Simulation summary

Task: estimate the r2SCAN result for an O atom (bonded to 1 In, 1 Ga and 1 Zn; 3.93 Å from the defect) at interstitial H (charge -1; as a hydroxyl; nearest metals Zn at 2.6 Å, Zn at 2.6 Å, Ga at 2.6 Å, Ga at 2.6 Å and In at 2.9 Å) in In-Ga-Zn oxide (amorphous, 1:1:2 metal atomic ratio) (remark: such values missed their lab check; a learned potential made the glass; metals trap two of the electrons, and in HSE06 such forms are almost never as stable as charge +1; includes a lasting rearrangement of the glass; the sign means little, as η is near 1).
Answer: ¹⁷O C_Q -3.55 MHz and η_Q 0.90

Task: estimate the HSE06 on r2SCAN geometries result for an O atom (bonded to 2 Ga and 1 Zn; 3.89 Å from the defect) at an O vacancy (charge 0; the missing O was bonded to 2 Ga and 2 Zn; nearest metals Ga at 1.4 Å, Zn at 1.6 Å, Zn at 2.3 Å, Ga at 2.4 Å and Zn at 3.5 Å) in non-crystalline InGaZnO₄ (remark: such values missed their lab check; a learned potential made the glass).
Answer: ¹⁷O C_Q 4.61 MHz

Q: What does LAK on r2SCAN geometries give for an O atom (bonded to 3 In and 1 Ga at 2.05 to 2.31 Å) in amorphous In-Ga-Zn oxide (In:Ga:Zn = 2:1:1) (defect-free, quenched sample 1) (remark: such values missed their lab check; a learned potential made the glass)?
A: The ¹⁷O C_Q is -2.44 MHz.

Q: What does HSE06 on r2SCAN geometries give for an O atom (bonded to 3 In and 1 Zn; 3.57 Å from the defect) at interstitial H (charge +1; as a hydroxyl; nearest metals In at 2.7 Å, Ga at 2.7 Å, In at 2.7 Å, In at 2.8 Å and In at 2.9 Å) in In-Ga-Zn oxide (amorphous, 4:1:1 metal atomic ratio) (remark: such values missed their lab check; a learned potential made the glass)?
A: The ¹⁷O C_Q is -1.93 MHz.

Task: estimate the LAK on r2SCAN geometries result for an O atom (bonded to 2 In and 1 Ga at 1.86 to 2.19 Å) in In-Ga-Zn oxide (amorphous, 3:1:1 metal atomic ratio) (pristine, quenched model 2) (remark: such values missed their lab check; a learned potential made the glass).
Answer: ¹⁷O C_Q 4.28 MHz

Q: What does r2SCAN give for an O atom (bonded to 2 In and 1 Zn; 3.95 Å from the defect) at an O vacancy holding two H (charge +2; as one H on metal and a hydroxyl; the missing O was bonded to 1 In, 1 Ga and 2 Zn; nearest metals Zn at 1.8 Å, Zn at 2.0 Å, Ga at 2.2 Å, In at 2.9 Å and Zn at 3.3 Å) in In-Ga-Zn oxide (amorphous, 2:1:2 metal atomic ratio) (remark: such values missed their lab check; a learned potential made the glass)?
A: The ¹⁷O C_Q is 4.18 MHz and the η_Q is 0.84.

Task: estimate the HSE06 on r2SCAN geometries result for an O atom (bonded to 4 In at 2.09 to 2.19 Å) in In-Ga-Zn oxide (amorphous, 3:1:2 metal atomic ratio) (pristine, quenched model 4) (remark: such values missed their lab check; a learned potential made the glass).
Answer: ¹⁷O C_Q 2.35 MHz

Q: What does r2SCAN give for an O atom (bonded to 2 In and 2 Zn; 3.07 Å from the defect) at an O vacancy (charge 0; the missing O was bonded to 2 In and 2 Zn; nearest metals In at 1.7 Å, Zn at 2.2 Å, In at 2.4 Å, Zn at 2.6 Å and Zn at 3.3 Å) in a-In-Zn-O (cation ratio In:Zn = 2:1) (remark: such values missed their lab check; a learned potential made the glass; the sign means little, as η is near 1)?
A: The ¹⁷O C_Q is 0.87 MHz and the η_Q is 0.99.